DFT results

a-SiO2 (4.1 OH/nm²), reaction O-H* + MoO2Cl2 → O-MoO2Cl* + HCl at a full inhibitor layer of hexamethyldisilazane (bound by SiMe3(NHSiMe3) + H* → SiC3H9* + SiC3H11N; 2.8 per nm²), less one molecule per cell,, 1.45 nm² periodic slab model by ωB97M-V//r2SCAN+rVV10 (remark: not checked against measurements; one patch of a glass that a learned potential made; the slab has a lower form) => ΔE‡ relative to the separated reactants 0.31 eV, activation barrier from the adsorbed state 0.87 eV, energy of the adsorbed products relative to the separated reactants -0.31 eV, reaction energy to the fully separated products, referenced to the separated reactants 0.08 eV